- Ga4N3Cl3, 2D sheet, -2% uniaxial strain along a shortest lattice vector: DFT (LDA) m_h* (harmonic average over directions) 2.042 m_0, strain energy 4.704 meV/atom, uniaxial stress (tension positive) -2.858 N/m